Compound	Space group	System	Theory	Remark	Result
GdCu6O8Cl	Fm-3m	temperature: 300, mass of: Cl, mass: 1.0	Boltzmann equation in r²SCAN+U, with Cl's mass set to 1	without scattering by electrons or spins; metallic, and in good metals electrons carry most of the heat; the lattice part leaves out scattering by electrons, so may be too high	lattice thermal conductivity along the b axis at 300 K (BTE, r2SCAN+U) with the atomic mass of one element modified 11.22 W/m·K; phonon thermal conductivity in the c direction at 300 K from the BTE with r2SCAN+U force constants and an artificial mass for one element 11.22 W/m·K
MgMo2O4	Fd-3m	temperature: 300, grain: 50, mass of: Mg, mass: 139.0	Boltzmann equation in r²SCAN+U, with Mg's mass set to 139	without scattering by spins	lattice thermal conductivity along the b axis at 300 K (BTE, r2SCAN+U) with the atomic mass of one element modified 23.37 W/m·K; phonon thermal conductivity in the c direction at 300 K from the BTE with r2SCAN+U force constants and an artificial mass for one element 23.37 W/m·K; average lattice thermal conductivity for a grain size of 50 nm at 300 K (BTE, r2SCAN+U, atomic mass of one element changed) 8.79 W/m·K
triclinic CuCd2(PO4)2	#2	temperature: 300, grain: 50, mass of: Cd, mass: 65.4	Boltzmann equation in r²SCAN+U, with Cd's mass set to 65.4	without scattering by spins	lattice thermal conductivity along the b axis at 300 K (BTE, r2SCAN+U) with the atomic mass of one element modified 4.71 W/m·K; phonon thermal conductivity in the c direction at 300 K from the BTE with r2SCAN+U force constants and an artificial mass for one element 4.26 W/m·K; average lattice thermal conductivity for a grain size of 50 nm at 300 K (BTE, r2SCAN+U, atomic mass of one element changed) 2.75 W/m·K
orthorhombic CsMgVF6	#74	temperature: 300, mass of: Mg, mass: 50.9	Boltzmann equation in r²SCAN+U, with Mg's mass set to 50.9	without scattering by spins	lattice thermal conductivity along the b axis at 300 K (BTE, r2SCAN+U) with the atomic mass of one element modified 1.56 W/m·K; phonon thermal conductivity in the c direction at 300 K from the BTE with r2SCAN+U force constants and an artificial mass for one element 1.43 W/m·K
triclinic Na2Cu5Si4O14	#2	temperature: 300, grain: 50, mass of: Na, mass: 133.0	Boltzmann equation in r²SCAN+U, with Na's mass set to 133	without scattering by spins	lattice thermal conductivity along the b axis at 300 K (BTE, r2SCAN+U) with the atomic mass of one element modified 2.46 W/m·K; phonon thermal conductivity in the c direction at 300 K from the BTE with r2SCAN+U force constants and an artificial mass for one element 3.09 W/m·K; average lattice thermal conductivity for a grain size of 50 nm at 300 K (BTE, r2SCAN+U, atomic mass of one element changed) 2.16 W/m·K
Mn2CrSbO6	R3	temperature: 300, mass of: Mn, mass: 12.0	Boltzmann equation in r²SCAN+U, with Mn's mass set to 12	without scattering by spins	lattice thermal conductivity along the b axis at 300 K (BTE, r2SCAN+U) with the atomic mass of one element modified 14.68 W/m·K; phonon thermal conductivity in the c direction at 300 K from the BTE with r2SCAN+U force constants and an artificial mass for one element 9.05 W/m·K
tetragonal copper chromite	#141	temperature: 300, grain: 20, mass of: Cu, mass: 16.0	Boltzmann equation in r²SCAN+U, with Cu's mass set to 16	without scattering by spins	lattice thermal conductivity along the b axis at 300 K (BTE, r2SCAN+U) with the atomic mass of one element modified 11.86 W/m·K; phonon thermal conductivity in the c direction at 300 K from the BTE with r2SCAN+U force constants and an artificial mass for one element 10.02 W/m·K; average lattice thermal conductivity for a grain size of 20 nm at 300 K (BTE, r2SCAN+U, atomic mass of one element changed) 3.95 W/m·K
monoclinic Cu2MgSiO5	#12	temperature: 300, mass of: Mg, mass: 58.7	Boltzmann equation in r²SCAN+U, with Mg's mass set to 58.7	without scattering by spins	lattice thermal conductivity along the b axis at 300 K (BTE, r2SCAN+U) with the atomic mass of one element modified 5.48 W/m·K; phonon thermal conductivity in the c direction at 300 K from the BTE with r2SCAN+U force constants and an artificial mass for one element 9.35 W/m·K
tetragonal HfWO4	#141	temperature: 300, grain: 20, mass of: Hf, mass: 91.2	Boltzmann equation in r²SCAN+U, with Hf's mass set to 91.2	without scattering by spins	lattice thermal conductivity along the b axis at 300 K (BTE, r2SCAN+U) with the atomic mass of one element modified 15.02 W/m·K; phonon thermal conductivity in the c direction at 300 K from the BTE with r2SCAN+U force constants and an artificial mass for one element 15.30 W/m·K; average lattice thermal conductivity for a grain size of 20 nm at 300 K (BTE, r2SCAN+U, atomic mass of one element changed) 7.50 W/m·K
ilmenite-type manganese metastannate	#148	temperature: 300, mass of: Sn, mass: 47.9	Boltzmann equation in r²SCAN+U, with Sn's mass set to 47.9	without scattering by spins	lattice thermal conductivity along the b axis at 300 K (BTE, r2SCAN+U) with the atomic mass of one element modified 9.87 W/m·K; phonon thermal conductivity in the c direction at 300 K from the BTE with r2SCAN+U force constants and an artificial mass for one element 7.30 W/m·K
triclinic CrHf2O6	#2	temperature: 300, mass of: Hf, mass: 91.2	Boltzmann equation in r²SCAN+U, with Hf's mass set to 91.2	without scattering by spins	lattice thermal conductivity along the b axis at 300 K (BTE, r2SCAN+U) with the atomic mass of one element modified 11.31 W/m·K; phonon thermal conductivity in the c direction at 300 K from the BTE with r2SCAN+U force constants and an artificial mass for one element 12.43 W/m·K
triclinic BiMg2MnO6	#1	temperature: 300, mass of: Bi, mass: 121.8	Boltzmann equation in r²SCAN+U, with Bi's mass set to 121.8	without scattering by spins	lattice thermal conductivity along the b axis at 300 K (BTE, r2SCAN+U) with the atomic mass of one element modified 8.68 W/m·K; phonon thermal conductivity in the c direction at 300 K from the BTE with r2SCAN+U force constants and an artificial mass for one element 9.82 W/m·K
cubic Ni2SiO4 (nickel orthosilicate)	#227	temperature: 300, mass of: Si, mass: 72.6	Boltzmann equation in r²SCAN+U, with Si's mass set to 72.6	without scattering by spins	lattice thermal conductivity along the b axis at 300 K (BTE, r2SCAN+U) with the atomic mass of one element modified 29.74 W/m·K; phonon thermal conductivity in the c direction at 300 K from the BTE with r2SCAN+U force constants and an artificial mass for one element 29.74 W/m·K
triclinic MgNb4VO12	#1	temperature: 300, mass of: Nb, mass: 180.9	Boltzmann equation in r²SCAN+U, with Nb's mass set to 180.9	without scattering by spins	lattice thermal conductivity along the b axis at 300 K (BTE, r2SCAN+U) with the atomic mass of one element modified 7.13 W/m·K; phonon thermal conductivity in the c direction at 300 K from the BTE with r2SCAN+U force constants and an artificial mass for one element 4.78 W/m·K
galaxite (manganese aluminate)	-	temperature: 300, mass of: Mn, mass: 24.3	Boltzmann equation in r²SCAN+U, with Mn's mass set to 24.3	without scattering by spins	lattice thermal conductivity along the b axis at 300 K (BTE, r2SCAN+U) with the atomic mass of one element modified 22.14 W/m·K; phonon thermal conductivity in the c direction at 300 K from the BTE with r2SCAN+U force constants and an artificial mass for one element 22.14 W/m·K
tetragonal MgFeCrO4	#91	temperature: 300, mass of: Mg, mass: 52.0	Boltzmann equation in r²SCAN+U, with Mg's mass set to 52	without scattering by spins	lattice thermal conductivity along the b axis at 300 K (BTE, r2SCAN+U) with the atomic mass of one element modified 28.26 W/m·K; phonon thermal conductivity in the c direction at 300 K from the BTE with r2SCAN+U force constants and an artificial mass for one element 30.25 W/m·K
VO	Pmmn	temperature: 300, mass of: V, mass: 24.3	Boltzmann equation in r²SCAN+U, with V's mass set to 24.3	without scattering by spins	lattice thermal conductivity along the b axis at 300 K (BTE, r2SCAN+U) with the atomic mass of one element modified 103.64 W/m·K; phonon thermal conductivity in the c direction at 300 K from the BTE with r2SCAN+U force constants and an artificial mass for one element 92.75 W/m·K
triclinic BiMnVO5	#2	temperature: 300, mass of: Bi, mass: 55.0	Boltzmann equation in r²SCAN+U, with Bi's mass set to 55	without scattering by spins	lattice thermal conductivity along the b axis at 300 K (BTE, r2SCAN+U) with the atomic mass of one element modified 3.42 W/m·K; phonon thermal conductivity in the c direction at 300 K from the BTE with r2SCAN+U force constants and an artificial mass for one element 3.89 W/m·K
rhombohedral GdCuO2	#166	temperature: 300, mass of: Gd, mass: 55.8	Boltzmann equation in r²SCAN+U, with Gd's mass set to 55.8	without scattering by spins	lattice thermal conductivity along the b axis at 300 K (BTE, r2SCAN+U) with the atomic mass of one element modified 17.53 W/m·K; phonon thermal conductivity in the c direction at 300 K from the BTE with r2SCAN+U force constants and an artificial mass for one element 22.87 W/m·K
MgNi4O8	R-3m	temperature: 300, mass of: Mg, mass: 96.0	Boltzmann equation in r²SCAN+U, with Mg's mass set to 96	without scattering by spins	lattice thermal conductivity along the b axis at 300 K (BTE, r2SCAN+U) with the atomic mass of one element modified 27.01 W/m·K; phonon thermal conductivity in the c direction at 300 K from the BTE with r2SCAN+U force constants and an artificial mass for one element 8.40 W/m·K
MgCr2O4	Fd-3m	temperature: 300, mass of: O, mass: 52.0	Boltzmann equation in r²SCAN+U, with O's mass set to 52	without scattering by spins	lattice thermal conductivity along the b axis at 300 K (BTE, r2SCAN+U) with the atomic mass of one element modified 39.72 W/m·K; phonon thermal conductivity in the c direction at 300 K from the BTE with r2SCAN+U force constants and an artificial mass for one element 39.72 W/m·K
trigonal ZrVCl6	#163	temperature: 300, mass of: Zr, mass: 178.5	Boltzmann equation in r²SCAN+U+rVV10, with Zr's mass set to 178.5	without scattering by spins	lattice thermal conductivity along the b axis at 300 K (BTE, r2SCAN+U) with the atomic mass of one element modified 2.46 W/m·K; phonon thermal conductivity in the c direction at 300 K from the BTE with r2SCAN+U force constants and an artificial mass for one element 0.66 W/m·K
AuCrO4	P-1	temperature: 300, mass of: Au, mass: 63.5	Boltzmann equation in r²SCAN+U, with Au's mass set to 63.5	without scattering by spins	lattice thermal conductivity along the b axis at 300 K (BTE, r2SCAN+U) with the atomic mass of one element modified 12.37 W/m·K; phonon thermal conductivity in the c direction at 300 K from the BTE with r2SCAN+U force constants and an artificial mass for one element 10.86 W/m·K
murdochite-type Mg6MnO8	-	temperature: 300, grain: 20, mass of: Mn, mass: 24.3	Boltzmann equation in r²SCAN+U, with Mn's mass set to 24.3	without scattering by spins	lattice thermal conductivity along the b axis at 300 K (BTE, r2SCAN+U) with the atomic mass of one element modified 17.31 W/m·K; phonon thermal conductivity in the c direction at 300 K from the BTE with r2SCAN+U force constants and an artificial mass for one element 17.31 W/m·K; average lattice thermal conductivity for a grain size of 20 nm at 300 K (BTE, r2SCAN+U, atomic mass of one element changed) 7.02 W/m·K
monoclinic Ag3F8	#14	temperature: 300, mass of: F, mass: 107.9	Boltzmann equation in r²SCAN+U, with F's mass set to 107.9	without scattering by spins	lattice thermal conductivity along the b axis at 300 K (BTE, r2SCAN+U) with the atomic mass of one element modified 0.56 W/m·K; phonon thermal conductivity in the c direction at 300 K from the BTE with r2SCAN+U force constants and an artificial mass for one element 0.72 W/m·K
trigonal Ag2CrO2	#164	temperature: 300, mass of: Ag, mass: 27.0	Boltzmann equation in r²SCAN+U, with Ag's mass set to 27	without scattering by electrons or spins; metallic, and in good metals electrons carry most of the heat; the lattice part leaves out scattering by electrons, so may be too high	lattice thermal conductivity along the b axis at 300 K (BTE, r2SCAN+U) with the atomic mass of one element modified 18.16 W/m·K; phonon thermal conductivity in the c direction at 300 K from the BTE with r2SCAN+U force constants and an artificial mass for one element 5.22 W/m·K
rhombohedral MnZrO3	#161	temperature: 300, mass of: Zr, mass: 47.9	Boltzmann equation in r²SCAN+U, with Zr's mass set to 47.9	without scattering by spins	lattice thermal conductivity along the b axis at 300 K (BTE, r2SCAN+U) with the atomic mass of one element modified 6.77 W/m·K; phonon thermal conductivity in the c direction at 300 K from the BTE with r2SCAN+U force constants and an artificial mass for one element 7.51 W/m·K
monoclinic NiTi2O2(PO4)2	#14	temperature: 300, grain: 20, mass of: Ni, mass: 26.0	Boltzmann equation in r²SCAN+U, with Ni's mass set to 26	without scattering by spins	lattice thermal conductivity along the b axis at 300 K (BTE, r2SCAN+U) with the atomic mass of one element modified 6.09 W/m·K; phonon thermal conductivity in the c direction at 300 K from the BTE with r2SCAN+U force constants and an artificial mass for one element 5.90 W/m·K; average lattice thermal conductivity for a grain size of 20 nm at 300 K (BTE, r2SCAN+U, atomic mass of one element changed) 3.05 W/m·K